| compound | symmetry | method | result |
|---|---|---|---|
| Zr2WB6 | P6/mmm | DFT (r2SCAN) | minimum B–B interatomic distance 1.76 Å; minimum W–B interatomic distance 2.48 Å; minimum Zr–B interatomic distance 2.51 Å |
| Mn3Ir4Ga | Pmmm | DFT (r2SCAN) | minimum Ir–Ga interatomic distance 2.59 Å; minimum Mn–Ir interatomic distance 2.61 Å |
| Na7O2I2Cl | I4/mmm | DFT (r2SCAN) | minimum Na–O interatomic distance 2.23 Å; minimum Na–Cl interatomic distance 3.16 Å; minimum Na–I interatomic distance 3.23 Å |
| Pu3I3Cl5 | Amm2 | r²SCAN+rVV10 | minimum Pu–Cl interatomic distance 2.76 Å; minimum Pu–I interatomic distance 3.09 Å |